First-principles data

We ran r2SCAN+rVV10 on bare GaAs(110) following chlorine adsorption, 1.5 × 10¹⁴ cm⁻² Cl added (1.35 nm² supercell) (remark: from a provisional projection) and found that its mean ICOHP of the intact back bonds to Ga before the modification (surface As bonded to 1 Cl of the added atoms) is -5.25 eV and its mean ICOHP of the intact back bonds to Ga after the modification (surface As bonded to 1 Cl of the added atoms) is -4.68 eV.